Calculated properties

* monoclinic CoTl$_2$I$_4$ in P2$_1$, no. 4: r²SCAN+U+rVV10 theoretical band gap 2.22 eV
* monoclinic InTl$_4$As$_3$ in Pc, no. 7: r²SCAN+rVV10 theoretical band gap 0.00 eV
* orthorhombic SnO·2H$_2$O in Cmc2$_1$, no. 36: r²SCAN+rVV10 theoretical band gap 2.88 eV
* orthorhombic SnCo$_2$Sc$_6$ in Immm, no. 71: PBE theoretical band gap 0.00 eV
* cubic Mg$_3$CaTe$_4$ in P-43m, no. 215: HSE06 theoretical band gap 3.19 eV
* ThPaO2Cl5 in Cmcm, no spin: r2SCAN theoretical band gap 3.29 eV
* orthorhombic PtCs$_2$As$_2$ in Cmcm, no. 63: B3LYP theoretical band gap 1.87 eV
* orthorhombic TaI$_3$Br$_2$ in Pmmn, no. 59: HSE06 theoretical band gap 2.76 eV